Simulation summary

Crystal, System, Method, Remark, Result
V_O with added S near the a-HfO2/a-InGaZnO4 interface, at a depth of 5.7 Å in amorphous HfO2 from interface 1, HISS, one site in one model; a metastable level in HSE06; the passivant doesn't stay bonded at the defect; includes a wider rearrangement of the stack; its depth differs with its charge; the same calculation in HSE06 missed its lab check, "E(+5/+4) − E_V, with E_V of amorphous InGaZnO4 2.77 eV"
V_Si near the a-SiO2/a-InGaZnO4 interface, at a depth of 1.8 Å in amorphous SiO2 from interface 1, HISS, one site in one model; a metastable level in HSE06; includes a wider rearrangement of the stack; the same calculation in HSE06 missed its lab check, "E(0/-1) − E_V, with E_V of amorphous InGaZnO4 2.69 eV"